Simulation summary

TiV$_2$CrTc$_2$ (Cmmm) by r2SCAN meta-GGA => calculated energy band gap 0.00 eV
Ti$_2$TaSn$_2$C$_2$ (R-3m) by r2SCAN meta-GGA => calculated energy band gap 0.00 eV
Rb$_2$Pd$_3$S$_4$ (Fmmm) by r²SCANh => calculated energy band gap 2.04 eV
Mo2Co3Si (P63/mmc) by GGA-PBEsol => calculated energy band gap 0.00 eV